Simulation summary

Se2Si7 (space group I-4m2), carriers: holes, per-atom: 0.1
functional: r2SCAN
superconducting critical temperature Tc at a hole concentration of 0.1 per atom in r2SCAN: 0.0 K
r2SCAN-based critical temperature for superconductivity in anisotropic theory under p-type doping of 0.1 holes per atom: 0.0 K
λ (r2SCAN, 0.1 holes/atom): 0.22
r2SCAN ωln for hole doping of 0.1 per atom: 11.4 meV

LiSm3SnSe3S4 (space group P63), carriers: holes, per-atom: 0.1
functional: r2SCAN
superconducting critical temperature Tc at a hole concentration of 0.1 per atom in r2SCAN: 0.8 K
r2SCAN-based critical temperature for superconductivity in anisotropic theory under p-type doping of 0.1 holes per atom: 0.8 K
λ (r2SCAN, 0.1 holes/atom): 0.44
r2SCAN ωln for hole doping of 0.1 per atom: 11.7 meV

Hg2SiSe4 (space group I-4), carriers: holes, per-atom: 0.1
functional: r2SCAN
superconducting critical temperature Tc at a hole concentration of 0.1 per atom in r2SCAN: 2.6 K
r2SCAN-based critical temperature for superconductivity in anisotropic theory under p-type doping of 0.1 holes per atom: 2.8 K
λ (r2SCAN, 0.1 holes/atom): 0.71
r2SCAN ωln for hole doping of 0.1 per atom: 7.2 meV

AlSb, carriers: holes, per-atom: 0.1
functional: r2SCAN
superconducting critical temperature Tc at a hole concentration of 0.1 per atom in r2SCAN: 0.3 K
r2SCAN-based critical temperature for superconductivity in anisotropic theory under p-type doping of 0.1 holes per atom: 0.3 K
λ (r2SCAN, 0.1 holes/atom): 0.36
r2SCAN ωln for hole doping of 0.1 per atom: 14.3 meV